Simulation summary

Compound, Symmetry, Case, Functional, Minimum optical phonon frequency ω_min at the Γ point (imaginary modes negative) [cm^-1]
AlGa₇S₈, "P3m1, #156", uniaxially strained by -0.5% along [112̄0], rVV10, 15.27
SnGeSiO₆, "P312, #149", "-4.5% equibiaxial strain in (0001), other strain components zero", HSE06, 224.4
AuAg₂Y₂Ca, "I4mm, #107", -, MACE-MPA-0 (machine-learned potential), 19.86
Pt₂Hf₂Ca, "I4/mmm, #139", -, PET-OMat-S (machine-learned potential), 105.5